Calculated properties

a 2-atom Pt cluster on Co(0001), lowest flat-lying form / RPBE / smallest Pt-Pt separation within the cluster 2.70 Å / shortest adsorbate–Co(surface) distance 2.43 Å / Σq_Bader over the cluster atoms -0.84 e / cluster-projected net spin moment, Hirshfeld scheme 1.2 Bohr magnetons / adhesion energy relative to the free cluster frozen in its supported geometry (positive = bound) 6.31 eV
Pt_3 on clean W-terminated WC(0001), energetically best arrangement flat on the substrate / r2SCAN+rVV10 / smallest Pt-Pt separation within the cluster 2.83 Å / shortest adsorbate–W(surface) distance 2.54 Å / Σq_Bader over the cluster atoms -2.19 e / cluster-projected net spin moment, Hirshfeld scheme 0.0 Bohr magnetons / adhesion energy relative to the free cluster frozen in its supported geometry (positive = bound) 16.05 eV
a 2-atom Pt cluster on Ru(0001), lowest flat-lying form / r2SCAN+rVV10 / smallest Pt-Pt separation within the cluster 2.67 Å / shortest adsorbate–Ru(surface) distance 2.52 Å / Σq_Bader over the cluster atoms -0.70 e / cluster-projected net spin moment, Hirshfeld scheme 0.0 Bohr magnetons / adhesion energy relative to the free cluster frozen in its supported geometry (positive = bound) 8.61 eV
6-atom Pt cluster on a free-standing MoS₂ monolayer with 1/16 of the top-layer S atoms removed, lowest in energy among the heaped or upright isomers / r2SCAN+rVV10 / smallest Pt-Pt separation within the cluster 2.55 Å / shortest adsorbate–S(surface) distance 2.25 Å / Σq_Bader over the cluster atoms -0.23 e / cluster-projected net spin moment, Hirshfeld scheme 0.0 Bohr magnetons / adhesion energy relative to the free cluster frozen in its supported geometry (positive = bound) 9.08 eV
Pt_5 on clean β-Si₃N₄(0001), energetically best arrangement flat on the substrate / r2SCAN+rVV10 (remark: the surface is metastable, as it has a lower form) / smallest Pt-Pt separation within the cluster 2.59 Å / shortest adsorbate–N(surface) distance 1.96 Å / Σq_Bader over the cluster atoms -1.45 e / cluster-projected net spin moment, Hirshfeld scheme 0.0 Bohr magnetons / adhesion energy relative to the free cluster frozen in its supported geometry (positive = bound) 18.93 eV